First-principles data

AgCuIn2 (Pmm2) was studied in MACE-MPA-0 (machine-learned potential), where its E_f equals 0.1 eV atom⁻¹. Within DFT-PBEsol, La2WTe6 (R-3) (at 1.5 GPa) is found to have a calculated VBM–CBM gap of 0.0 eV. SiSn (P63mc) was studied in DFT-PBEsol, where its mean atomic volume equals 27 Å³/atom. Within DFT-PBE, Ca3In2 (P4/mbm) is found to have a lowest optical phonon frequency at Γ (imaginary shown as negative) of 60.60 cm-1.